[PBE0-D3(BJ)//ωB97X-D3(BJ)] gas-phase dissociative ionization e⁻ + AlH2(iPr) → AlH2⁺ + iPr + 2 e⁻ (remark: not checked against measurements): thermodynamic energy threshold E_thr at 0 K = 10.04 eV
[r2SCAN-D4//ωB97X-D3(BJ)] gas-phase dissociative electron attachment e⁻ + BH(OMe) → BH + OCH3⁻ (remark: not checked against measurements): thermodynamic energy threshold E_thr at 0 K = 3.99 eV
[B2GP-PLYP-D3(BJ)//ωB97X-D3(BJ)] BBr2⁺ formation from gas-phase BFBr2 (e⁻ + BFBr2 → BBr2⁺ + F + 2e⁻) (remark: not checked against measurements): thermodynamic energy threshold E_thr at 0 K = 14.02 eV
[CCSD(T)//ωB97X-D3(BJ)] OH⁻ formation from gaseous CH2OH by electron-induced ion-pair dissociation, leaving CH2⁺, parent molecule: hydroxymethyl radical (remark: not checked against measurements): thermodynamic energy threshold E_thr at 0 K = 13.05 eV
[ωB97M-V//ωB97X-D3(BJ)] gas-phase dissociative electron attachment e⁻ + HfF2(NMe2) → HfF2⁻ + NMe2 (remark: not checked against measurements): thermodynamic energy threshold E_thr at 0 K = 3.00 eV
[r2SCAN-D4//ωB97X-D3(BJ)] ionizing electron collision that splits a free FeH molecule to give H + Fe⁺ + 2e (remark: not checked against measurements; a ground state's spin is unsure): thermodynamic energy threshold E_thr at 0 K = 10.04 eV
[B2GP-PLYP-D3(BJ)//ωB97X-D3(BJ)] dissociative (e,2e) reaction of gas-phase CoH2F leading to neutral CoH2 and the F⁺ ion (remark: not checked against measurements; a ground state's spin is unsure; a species has a lower, rearranged form): thermodynamic energy threshold E_thr at 0 K = 20.72 eV
[r2SCAN-D4//ωB97X-D3(BJ)] the gas-phase dissociative ionization e⁻ + TiCp2Me → TiCpMe⁺ + Cp + 2 e⁻ (remark: not checked against measurements): thermodynamic energy threshold E_thr at 0 K = 10.05 eV
[PBE0-D3(BJ)//ωB97X-D3(BJ)] gas-phase ion-pair dissociation e⁻ + AlCl3(C2H4) → AlCl2(C2H4)⁺ + Cl⁻ + e⁻ (remark: not checked against measurements): thermodynamic energy threshold E_thr at 0 K = 8.03 eV
[r2SCAN-D4//ωB97X-D3(BJ)] gas-phase ion-pair formation e⁻ + (SiMeCl2)2 → CH3SiCl2SiCl2⁻ + CH3⁺ + e⁻, parent molecule: 1,1,2,2-tetrachloro-1,2-dimethyldisilane (remark: not checked against measurements): thermodynamic energy threshold E_thr at 0 K = 11.01 eV
[B2GP-PLYP-D3(BJ)//ωB97X-D3(BJ)] gas-phase ion-pair formation e⁻ + Ir(PMe3) → Ir⁻ + PMe3⁺ + e⁻ (remark: not checked against measurements): thermodynamic energy threshold E_thr at 0 K = 9.20 eV
[PBE0-D3(BJ)//ωB97X-D3(BJ)] gas-phase dissociative electron attachment e⁻ + CH3C≡CH → CH2C≡CH + H⁻, parent molecule: propyne (remark: not checked against measurements): thermodynamic energy threshold E_thr at 0 K = 3.08 eV
[CCSD(T)//ωB97X-D3(BJ)] dissociative attachment process e + HfH3(SH) → H⁻ + HfH2(SH) in the gas phase (remark: not checked against measurements): thermodynamic energy threshold E_thr at 0 K = 2.63 eV
[PBE0-D3(BJ)//ωB97X-D3(BJ)] gas-phase dissociative attachment (e + Ga(OH)2 → OH⁻ + Ga(OH)) (remark: not checked against measurements): thermodynamic energy threshold E_thr at 0 K = 0.56 eV
[CCSD(T)//ωB97X-D3(BJ)] gas-phase dissociative electron attachment e⁻ + HfH(vinyl)3 → Hf(vinyl)3 + H⁻ (remark: not checked against measurements): thermodynamic energy threshold E_thr at 0 K = 2.62 eV
[CCSD(T)//ωB97X-D3(BJ)] gas-phase dissociative electron attachment e⁻ + SiH3(CH2Ph) → SiH2(CH2Ph) + H⁻ (remark: not checked against measurements): thermodynamic energy threshold E_thr at 0 K = 3.20 eV
[CCSD(T)//ωB97X-D3(BJ)] gas-phase dissociative ionization e⁻ + TiCpH3 → TiH3⁺ (rearranged) + Cp + 2 e⁻ (remark: not checked against measurements; a large triples correction): thermodynamic energy threshold E_thr at 0 K = 11.51 eV
[PBE0-D3(BJ)//ωB97X-D3(BJ)] gas-phase dissociative ionization e⁻ + MoCp2H2 → MoCpH2⁺ (rearranged) + Cp + 2 e⁻ (remark: not checked against measurements): thermodynamic energy threshold E_thr at 0 K = 11.50 eV
[B2GP-PLYP-D3(BJ)//ωB97X-D3(BJ)] dissociative (e,2e) reaction of gas-phase ReS3 leading to neutral ReS2 and the S⁺ ion (remark: not checked against measurements; spin-contaminated): thermodynamic energy threshold E_thr at 0 K = 15.52 eV
[PBE0-D3(BJ)//ωB97X-D3(BJ)] gas-phase ion-pair formation e⁻ + Se(iPr) → Se⁻ + iPr⁺ + e⁻ (remark: not checked against measurements): thermodynamic energy threshold E_thr at 0 K = 7.91 eV
[ωB97M-V//ωB97X-D3(BJ)] gas-phase dissociative ionization e⁻ + InH2(tBu) → InH(tBu) + H⁺ + 2 e⁻ (remark: not checked against measurements): thermodynamic energy threshold E_thr at 0 K = 16.43 eV
[B2GP-PLYP-D3(BJ)//ωB97X-D3(BJ)] gas-phase ion-pair formation e⁻ + InCl(OtBu) → In(OtBu)⁺ + Cl⁻ + e⁻ (remark: not checked against measurements): thermodynamic energy threshold E_thr at 0 K = 6.69 eV
[B2GP-PLYP-D3(BJ)//ωB97X-D3(BJ)] gas-phase dissociative electron attachment e⁻ + Mg(OH)(OMe) → Mg(OMe)⁻ + OH (remark: not checked against measurements): thermodynamic energy threshold E_thr at 0 K = 3.51 eV
[PBE0-D3(BJ)//ωB97X-D3(BJ)] the gas-phase dissociative electron attachment e⁻ + CF2ClI → CF2I + Cl⁻ (remark: not checked against measurements): thermodynamic energy threshold E_thr at 0 K = -0.23 eV
[ωB97M-V//ωB97X-D3(BJ)] gas-phase dissociative ionization e⁻ + InH2(OMe) → InH2⁺ + OCH3 + 2 e⁻ (remark: not checked against measurements): thermodynamic energy threshold E_thr at 0 K = 9.95 eV
[PBE0-D3(BJ)//ωB97X-D3(BJ)] gas-phase dissociative attachment (e + Al(NH2)2 → NH2⁻ + Al(NH2)) (remark: not checked against measurements): thermodynamic energy threshold E_thr at 0 K = 2.13 eV
[ωB97M-V//ωB97X-D3(BJ)] the gas-phase dissociative electron attachment e⁻ + TeH(SH) → TeH⁻ + SH (remark: not checked against measurements): thermodynamic energy threshold E_thr at 0 K = 0.11 eV
[CCSD(T)//ωB97X-D3(BJ)] ZrI⁺ formation from gas-phase ZrI2 (e⁻ + ZrI2 → ZrI⁺ + I + 2e⁻) (remark: not checked against measurements): thermodynamic energy threshold E_thr at 0 K = 10.33 eV
[CCSD(T)//ωB97X-D3(BJ)] gas-phase dissociative electron attachment e⁻ + SeCl(NMe2) → SeCl + NMe2⁻ (remark: not checked against measurements): thermodynamic energy threshold E_thr at 0 K = 1.89 eV
[ωB97M-V//ωB97X-D3(BJ)] the gas-phase dissociative electron attachment e⁻ + GeMeI2 → GeMeI + I⁻ (remark: not checked against measurements): thermodynamic energy threshold E_thr at 0 K = -1.58 eV
[B2GP-PLYP-D3(BJ)//ωB97X-D3(BJ)] gas-phase dissociative ionization e⁻ + Si(NMe2)(OEt) → Si(NMe2) + OEt⁺ (rearranged) + 2 e⁻ (remark: not checked against measurements): thermodynamic energy threshold E_thr at 0 K = 10.85 eV
[PBE0-D3(BJ)//ωB97X-D3(BJ)] gas-phase dissociative ionization e⁻ + RhCp(PH3) → Rh(PH3)⁺ + Cp + 2 e⁻ (remark: not checked against measurements; a ground state's spin is unsure): thermodynamic energy threshold E_thr at 0 K = 9.68 eV